According to RPBE, diffusion of the pair of substitutional Al and a vacancy on Ta sites along the (10-13) twin boundary in WC-type TaN (remark: not checked against measurements; not relaxed in its magnetic state) has an energy of the defect at the boundary minus that of the same defect in bulk TaN of -2.46 eV.